{"compound": "K₃SeO₄F", "space_group": "I4/mcm, #140", "system": "substitutional Br on the F site, 1 in 4", "method": "DFT-LDA", "calculated largest Eg near the Fermi energy [eV]": 3.921, "calculated energy gap between occupied and unoccupied states [eV]": 3.921}
{"compound": "Cu2SnTe3", "space_group": "Imm2", "system": "(100) surface, 8.6 Å film", "method": "DFT (PBEsol)", "electronic density of states near the Fermi level (within about 0.2 eV) [states/eV per atom]": 0.605}
{"compound": "Zr-Rh-Al compound Zr₆RhAl₂", "space_group": "P6̄2m, #189", "system": "substitutional Hg on the Al site, 1 in 6", "method": "optB88-vdW", "remark": "doubtful: it includes the strain energy of another functional's geometry", "energy of substitution [eV]": 0.78}
{"compound": "silver copper tin antimonide Ag₁₁CuSn₃Sb", "space_group": "Pmm2, #25", "system": "neutral vacancy on the Ag sublattice (site 6 of 6), 32-atom cell", "method": "r2SCAN+D3(BJ)-ATM", "electronic density of states near the Fermi level (within about 0.4 eV) [states/eV per atom]": 0.272}
{"compound": "ordered Mg₀.₅Zn₀.₅S", "space_group": "I4̄2d, #122", "system": "neutral vacancy on the Zn sublattice, 32-atom cell", "method": "PBEsol+SOC", "remark": "doubtful: the moment doesn't fit the electron count, so bands are partly filled on this k-mesh", "M_tot per cell [Bohr magnetons]": 1.846, "highest spin moment of any atom [Bohr magnetons]": 0.242, "max. abs. orbital moment on a single atom [Bohr magnetons]": 0.003}
{"compound": "CuBS2", "space_group": "I-42d", "system": "Se substituting for B, 1 in 10", "method": "SevenNet-l3i5+D3(BJ) (machine-learned potential)", "remark": "doubtful", "energy of substitution [eV]": 2.62}
{"compound": "LaFeGe3", "space_group": "I4mm", "method": "AM05", "electronic density of states near the Fermi level (within about 0.2 eV) [states/eV per atom]": 0.489}
{"compound": "Au-Ag-In compound AuAgIn", "space_group": "P4/nmm, #129", "system": "(001) face, 8.7 Å film", "method": "r2SCAN meta-GGA", "electronic density of states near the Fermi level (within about 0.2 eV) [states/eV per atom]": 0.306}
{"compound": "strontium osmium hydride Sr₂OsH₆", "space_group": "Fm3̄m, #225", "system": "(110) face, 8.0 Å film", "method": "PET-OMAD-S (machine-learned potential)", "E_surf [J/m2]": 0.67}
{"compound": "zinc tin oxide Zn₆SnO₈", "space_group": "Fm3̄m, #225", "method": "SevenNet-l3i5 (machine-learned potential)", "ΔHf [eV per atom]": -1.33}
{"compound": "W-Ru-Al compound WRu₆Al₅", "space_group": "Cmmm, #65", "system": "(010) face, 12.7 Å film", "method": "WC", "work function [eV]": 4.57}
{"compound": "magnesium aluminum gallium sulfide Mg₂AlGaS₅", "space_group": "C2/m, #12", "method": "rev-vdW-DF2", "mh* (harmonic average over directions) [m_e]": 0.814, "mixing energy relative to Mg₂Ga₂S₅ and Mg₂Al₂S₅ in the P3̄m1 structure [meV atom⁻¹]": 0.363}
{"compound": "ordered In₀.₈Al₀.₂P₀.₂As₀.₈", "space_group": "I4̄m2, #119", "method": "DFT-LDA", "calculated energy gap between occupied and unoccupied states [eV]": 0.000}
{"compound": "titanium oxide Ti₂O₃", "space_group": "Immm, #71", "system": "substitutional P on the O site (site 1 of 2), 1 in 27", "method": "DFT (PBEsol)", "electronic density of states near the Fermi level (within about 0.4 eV) [states/eV per atom]": 0.477}
{"compound": "Ba3FeRuO8", "space_group": "R3m", "method": "MS-B86bl", "remark": "doubtful: it includes the strain energy of another functional's geometry", "ΔHf [eV per atom]": -1.82}
{"compound": "Li₃AgBi₄Zr₂O₈Se₄", "space_group": "C222, #21", "method": "DFT (PBEsol)", "ΔHf [eV per atom]": -1.65}
{"compound": "sodium tantalum vanadium selenide Na₂TaVSe₄", "space_group": "P6̄m2, #187", "system": "(112̄0) face, 3.5 Å film", "method": "HSE06 hybrid DFT", "magnetization M [μ_B/atom]": 0.25}
{"compound": "tantalum molybdenum nitride TaMoN", "space_group": "P4/nmm, #129", "system": "(110) face, 10.8 Å film", "method": "DFT-LDA", "work function [eV]": 4.12}
{"compound": "tungsten titanium oxide WTiO₄", "space_group": "I4̄m2, #119", "system": "substitutional F on the O site (next to 2 Ti and 1 W), 25% F", "method": "HSE06 hybrid DFT", "electronic density of states near the Fermi level (within about 0.4 eV) [states/eV per atom]": 0.206}
{"compound": "Ba2Zn2O2SeTe", "space_group": "P3m1", "method": "SevenNet-l3i5 (machine-learned potential)", "elastic constant C44 [GPa]": 20.27, "ν_VRH": 0.300, "longitudinal sound velocity vl (polycrystalline) [km/s]": 3.682, "speed of sound (shear waves, polycrystal) [km/s]": 1.970, "Debye temperature from elastic wave velocities [K]": 223.5}
{"compound": "nickel indium antimonide Ni₂In₃Sb", "space_group": "Fmm2, #42", "method": "r2SCAN meta-GGA", "electronic density of states near the Fermi level (within about 0.4 eV) [states/eV per atom]": 0.461}
{"compound": "ScNiSn", "system": "(100) film, about 10 Å thick, with In for the outermost Sn", "method": "HSE06 hybrid DFT", "electronic density of states near the Fermi level (within about 0.2 eV) [states/eV per atom]": 0.465}
{"compound": "zinc tungsten sulfide ZnWS₄", "space_group": "C2/c, #15", "method": "r2SCAN+rVV10", "a [Å]": 7.393, "cell length b [Å]": 16.35, "unit-cell edge length c [Å]": 5.620, "density [g/cm³]": 4.822, "average nearest-neighbor distance ⟨dNN⟩ [Å]": 2.279, "β angle of the conventional unit cell [deg]": 130.0}
{"compound": "CoTeMoO6", "system": "neutral O vacancy (1-fold site) in a sheet, 36-atom cell", "method": "r2SCAN meta-GGA", "remark": "not the ground state", "separation of the outermost nuclei along the surface normal [Å]": 7.630, "mean outward relaxation of the nearest neighbours around the defect [Å]": -0.031, "maximum change in position of a host atom [Å]": 3.209}